Cs2CuBiCl6 in #139, in the unit cell of Cs2CuAuCl6 | hybrid DFT (HSE06) | theoretical energy gap 2.14 eV
Co2Ni2Cu3 in #44 | hybrid DFT (HSE06) | theoretical energy gap 0.00 eV